With r²SCAN, we obtain for a (10-11) slab of rhombohedral Sc3C (R-3m, #166) (outermost layer Sc, subsurface Sc and C) a work function Φ of 3.10 eV.
Calculations on a substitutional vanadium impurity at the magnesium site in orthorhombic ordered MgTe0.75S0.25 (Pmn21, #31) (2a site at (0, 0.83, 0.45)) with r²SCAN+rVV10 with HSE06 band edges yield a charge-state transition level (+1/0) referenced to the VBM of 1.40 eV, a charge-state transition level (+1/0) under the CBM of 1.94 eV, a charge-state transition level (0/-1) referenced to the VBM of 3.20 eV and a charge-state transition level (0/-1) under the CBM of 0.14 eV.
Calculations on the (311) surface of Sc2Ir5SiB2 (P4/mbm) (ending in 2 Ir over B and, on the other side, ending in B over ScIr) with r²SCAN yield a γ_avg of 2.08 J/m² and a half the trace of the mean surface stress tensor (tensile positive) of 3.1 N/m.
Calculations on the hydrogen interstitial in tetragonal ordered Cd0.75Zn0.25Te (I-42m, #121) with HSE06 yield a charge-state transition level (+1/-1) referenced to the VBM of 1.18 eV and a charge-state transition level (+1/-1) under the CBM of 0.53 eV.
Calculations on the (110) surface of V5Ge (Cmmm) (ending in V over V, V, V and V) with r²SCAN yield a work function Φ of 3.92 eV.
Calculations on a native oxygen interstitial neighboring a substitutional sulfur impurity at the oxygen site in monoclinic hafnia with HSE06 (remark: S_O–O_i(+2) has rearranged away from the named sites) yield a binding energy of the complex for S_O (q = +2) + O_i (q = 0) ⇌ (S_O–O_i) (q = +2) (positive if bound) of 3.78 eV.
With r²SCAN with HSE06 band edges, we obtain for the hydrogen interstitial in pseudowollastonite-type barium germanate a charge-state transition level (+1/-1) referenced to the VBM of 3.97 eV and a charge-state transition level (+1/-1) under the CBM of 1.44 eV.
Calculations on a bismuth-on-zinc antisite in monoclinic Bi6ZnO7(PO4)2 (C2, #5) with r²SCAN with HSE06 band edges (remark: further charges may be stable) yield a charge-state transition level (+3/+1) referenced to the VBM of 1.05 eV and a charge-state transition level (+3/+1) under the CBM of 3.01 eV.
Calculations on C4H6FKN2O6S (P-1) with r²SCAN+rVV10 yield a monolayer thickness between outermost atomic centers of 8.61 Å, a repeat distance per layer in the bulk of 8.18 Å and a closest atomic contact between neighboring layers of 1.97 Å.
With r²SCAN+rVV10, we obtain for tetragonal Ni5AsTe2 (I4/mmm, #139) an exfoliation energy per unit area of 31.1 meV Å⁻², an exfoliation energy of 54 meV atom⁻¹, a monolayer density of states at the Fermi level of 0.60 per eV per atom, a single-layer work function Φ of 4.28 eV and a monolayer thickness between outermost atomic centers of 6.53 Å.
Calculations on the (001) surface of TaW (C2/m) (ending in half a plane of Ta over Ta and W) with r²SCAN yield a directionally averaged tensile surface stress of 3.0 N/m.
Calculations on a (111) slab of Heusler Ru2MnGe (outermost layer a half layer of Ge, subsurface Ru) with r²SCAN yield an out-of-plane displacement of outer germanium atoms (positive away from the slab centre) of -0.18 Å.